Calculated properties

A Zn atom (bonded to 4 O; 2.28 Å from the defect) at interstitial H (charge +1; as a hydroxyl; nearest metals Zn at 2.2 Å, Zn at 2.3 Å, Zn at 2.4 Å, Zn at 2.5 Å and Zn at 2.6 Å) in a-In-Zn-O (cation ratio In:Zn = 1:5) was studied in HSE06 on r2SCAN geometries (remark: such values missed their lab check; a learned potential made the glass), where its ⁶⁷Zn quadrupolar coupling constant C_Q equals -16.5 MHz.
A Zn atom (bonded to 4 O at 1.96 to 2.03 Å) in a-Ga-Zn-O (cation ratio Ga:Zn = 1:5) (quenched structure 5, no defects) was studied in r2SCAN with semicore states (remark: such values missed their lab check; a learned potential made the glass), where its ⁶⁷Zn quadrupolar coupling constant C_Q equals 17.3 MHz.
Within HSE06 on r2SCAN geometries, a Zn atom (bonded to 4 O; 3.39 Å from the defect) at an O vacancy (charge 0; the missing O was bonded to 4 Zn; nearest metals Zn at 1.2 Å, Zn at 1.5 Å, Zn at 2.6 Å, Zn at 3.0 Å and Zn at 3.0 Å) in a-In-Zn-O (cation ratio In:Zn = 1:3) (remark: such values missed their lab check; a learned potential made the glass; it may ionize in a larger cell; includes a lasting rearrangement of the glass) is found to have a ⁶⁷Zn quadrupolar coupling constant C_Q of 14.6 MHz.
A Zn atom (bonded to 4 O; 3.87 Å from the defect) at an O vacancy holding two H (charge 0; as two H on metals; the missing O was bonded to 4 Zn; nearest metals Zn at 1.6 Å, Zn at 1.8 Å, Zn at 2.3 Å, Zn at 2.6 Å and Zn at 3.4 Å) in amorphous Ga-Zn oxide (Ga:Zn = 1:2) was studied in r²SCAN (remark: such values missed their lab check; a learned potential made the glass), where its ⁶⁷Zn quadrupolar coupling constant C_Q equals 27.0 MHz and its quadrupole asymmetry parameter η equals 0.07.